Calculations on monoclinic (P21/c) HfO2 with Mg on 3.12% of the cation sites and compensating vacancies on 1.56% of the O sites (clamped to the polar phase's (001) plane at -3% biaxial strain, in its own lowest orientation, one quasi-random Hf31MgO63 cell) with r2SCAN+rVV10 yield a mean Bader charge on Mg atoms of 1.76 e, a mean Bader charge on Hf atoms of 2.71 e and a mean Bader charge on O atoms of -1.36 e.